{"compound": "NbMo2S3Se3", "space_group": "#8", "method": "PET-OMat-S (machine-learned potential)", "remark": "doubtful: it includes the strain energy of another functional's geometry", "formation energy per atom [eV per atom]": -0.81}
{"compound": "Bi5SbTe9", "space_group": "#8", "method": "PBE+D3(BJ)", "formation energy per atom [eV per atom]": -0.21}